We ran DFT (PBEsol) on Zn substituting for Al (next to 3 As and 1 P) in GaAl2P2As in P3m1 (1 in 8) and found that its substitutional energy is 1.17 eV.